First-principles data

rhombohedral Ta2AlC in R3m
functional: PBEsol
lowest ω_opt(Γ) (< 0 if imaginary): 138.6 cm⁻¹